DFT results

Cu2Ni3Sc (P6_3mc) | DFT (r2SCAN) | bulk modulus K: 163 GPa
LiCr4Rh(CO)20(C2HNF2)3(CN)F2 (P1) | r2SCAN+rVV10 (remark: the magnetic order is undecided) | largest atomic magnetic moment: 1.95 μB | saturation magnetization: 0.04 T | E(lowest non-FM order) − E(FM): 0.0 meV per magnetic atom